## ScTi4N5 (space group Immm, #71), (105) slab
DFT-r2SCAN results
workfunction: 2.51 eV